Calculated properties

DFT (r2SCAN) predicts that the 197Au Mössbauer spectrum of AuTeO4 [P21/c] has a quadrupole splitting (Au) of -1.13 mm/s, a field gradient Vzz (Au) of -10.2 ×10²¹ V/m² and a field gradient's asymmetry (Au) of 0.55.